{"compound": "ScNi6C2S2", "space_group": "Pm", "method": "PBE", "density of states N(E) averaged over approximately E_F ± 0.4 eV [states/eV per atom]": 0.549}
{"compound": "AuGa", "space_group": "Pnma", "method": "WC", "remark": "doubtful: the k-mesh, or the interpolation on it, may be too coarse", "density of states N(E) averaged over approximately E_F ± 0.4 eV [states/eV per atom]": 0.258}